Simulation summary

Task: estimate the rev-vdW-DF2 result for CH2NH adsorbed on Ru/Si-terminated CsCl-type RuSi(110).
Answer: ΔE_ZPE,ads 0.08 eV, net Bader charge of the adsorbate -0.85 e, ΔΦ upon adsorption (1 adsorbate per 0.97 nm²) -0.48 eV and maximum harmonic vibrational wavenumber of the adsorbate 3286 cm^-1